orthorhombic MgO₂Zn in Pmc2₁, #26, neutral Mg self-interstitial, 32-atom cell, μi = μi(pure element) by AM05 (remark: doubtful: it includes the strain energy of another functional's geometry) → ΔEf 1.83 eV
tetragonal MgMnNNi₂ in P4/mmm, #123 by PBEsol+DMFT → calculated band gap 0.00 eV
Cu2TiTe3 in P21/m, sheet, 2 layers by TASK → ionisation energy 4.34 eV
monoclinic Cd₂Pb₂S₃Te in Cm, #8 by r2SCAN+SOC → conduction-band effective mass 0.28 m0